Calculated properties

* GdPd2SiGe in Cmcm: HSE formation energy -0.99 eV per atom
* MnCuGa in P63/mmc: SevenNet-0 (machine-learned potential) bulk modulus 84 GPa
* CoNi2Zn in I4/mmm, No. 139, (100) face, film thickness 7.1 Å: r2SCAN+rVV10 density of states within about 0.2 eV of the Fermi level 0.691 states/eV per atom, largest spin moment on one atom 2.049 μB
* ordered Cs0.5Rb0.5C in Pnma, No. 62, neutral carbon vacancy defect, 32 atoms/cell: HSE computed widest gap near the Fermi level 1.554 eV, computed gap between filled and empty levels 1.554 eV, net spin moment of the cell 2 μB, largest spin moment on one atom 1.554 μB
* Zr4Ti3N7 in P-1, No. 2: r²SCAN lattice constant a 3.139 Å, lattice constant b 7.057 Å, lattice constant c 7.698 Å
* Cd2OS in Pnma, No. 62, neutral interstitial cadmium, 32 atoms/cell: DD-r2SCANH computed widest gap near the Fermi level 0.952 eV, computed gap between filled and empty levels 0.952 eV, net spin moment of the cell 0.000 μB, largest spin moment on one atom 0.000 μB
* V2WSi2 in P4/mbm, No. 127, (100) face, film thickness 19.3 Å: N12 work function 4.39 eV
* Ta3MoSi2 in Fmm2, No. 42, (110) face, film thickness 8.7 Å: GGA-PBEsol computed band gap 0.00 eV